formula	space group	system	method	remark	M_tot per cell [μ_B]	largest on-site spin moment [μ_B]
Sn2GeSiO8	Cmmm	neutral Sn vacancy, 24-atom cell	revPBE	doubtful: the moment doesn't fit the electron count, so bands are partly filled on this k-mesh	1.075	0.198
ScSnSe2I	I-4m2	Al substituting for Sn, 1 in 5	vdW-DF-cx	doubtful	0.487	0.076
orthorhombic ordered In₀.₅Al₀.₅P₀.₇₅As₀.₂₅	Amm2	neutral Al vacancy (next to 2 As and 2 P), 32-atom supercell	DFT (LDA)	doubtful: the moment doesn't fit the electron count, so bands are partly filled on this k-mesh	0.761	0.141
C	C2/m	neutral C vacancy (site 2 of 2), 36-atom cell	DFT (LDA)	doubtful: the moment doesn't fit the electron count, so bands are partly filled on this k-mesh	0.764	0.084
trigonal ordered MoS₀.₂₅Se₁.₇₅	P3m1	neutral Mo vacancy (site 4 of 4), 36-atom supercell	LAK	doubtful: the moment doesn't fit the electron count, so bands are partly filled on this k-mesh	0.750	0.144
defect chalcopyrite HgGa2Se4	I-4	Sb substituting for Se, 1 in 20	DFT (LDA)	-	1	0.231
InAlPAs	R3m	neutral In-on-P antisite, 28-atom cell	DFT-PBEsol	doubtful: the moment doesn't fit the electron count, so bands are partly filled on this k-mesh	0.636	0.044
trigonal ordered In₀.₂₅Ga₀.₇₅Te₀.₂₅Se₀.₇₅	P3m1	Cd dopant on an In site, 1 in every 4 substituted	PBE+D3(BJ)	doubtful: the moment doesn't fit the electron count, so bands are partly filled on this k-mesh	0.556	0.080